Computed values

N–H scission of adsorbed N,N'-dimethylacetamidine to adsorbed N,N'-dimethylacetamidinate and adsorbed H on Al/Ru-terminated RuAl(110), HMe-amd: N,N'-dimethylacetamidine, Me-amd: N,N'-dimethylacetamidinate | harmonic transition-state theory on optB88-vdW//rev-vdW-DF2 (remark: the same calculation in rev-vdW-DF2 missed its lab check on barriers) | log₁₀ of the forward rate constant kf (s⁻¹) at 200 °C 6.5 | log₁₀ of the forward rate constant kf (s⁻¹) at 300 °C 7.9 | log₁₀ of the forward rate constant kf (s⁻¹) at 400 °C 8.9 | lg(k_rev/s⁻¹) at 300 °C, site-normalised, unit coverages 2.3 | log10 of the reactive sticking probability at 300 °C 0.0
CH3NHCH2CH2N(CH3)CH3 adsorbed on Al-terminated Ni2Al3(10-11) | rev-vdW-DF2 (remark: this method missed its lab check on binding energies) | Gibbs free energy change on adsorption (harmonic) at 200 °C and 10 Pa -0.31 eV | Gibbs free energy change on adsorption (harmonic) at 300 °C and 10 Pa 0.01 eV | Gibbs free energy change on adsorption (harmonic) at 400 °C and 10 Pa 0.32 eV